Computed values

Q: What does HISS give for a Si dangling bond (backed by two O and one Si) with added Br near the interface of SiO2 on Si0.75Ge0.25(110) strained to Si (1.4 Å into the amorphous SiO2 from interface 1) (remark: one site in one model; shallow levels aren't counted; a lower structure may be missing)?
A: The stable charge state for E_F from E_V to E_C in Si0.75Ge0.25 is 0.00 e.